DFT results

At the optB88-vdW level, the (101) surface of TaSn2 (I4/mcm) (6.5 Å film) (remark: doubtful: the cells may differ in a second way, such as a distortion that only some of them made, so their differences needn't come from the stated change) shows an electronic density of states near the Fermi level (within about 0.2 eV) of 0.689 states/eV per atom.
At the rVV10 level, the Brᵢ (q = 0) defect in RbVOBr₄ (C2) (28 atoms per supercell, pure elements as reference) shows an E_form of 0.57 eV.